monoclinic silver telluride, ion: Ag, by: vacancy by the learned potential PET-MAD (on structures that it relaxed and DFT didn't) -> activation energy for Ag vacancy hopping (machine-learned force field) 0.17 eV, activation energy for silver migration in all three dimensions by the vacancy mechanism, from a machine-learned interatomic potential 0.23 eV
AgMgGaF6 [Imma], ion: Ag, by: vacancy by the learned potential PET-MAD (on structures that it relaxed and DFT didn't) -> activation energy for Ag vacancy hopping (machine-learned force field) 0.30 eV, activation energy for silver migration in all three dimensions by the vacancy mechanism, from a machine-learned interatomic potential 0.56 eV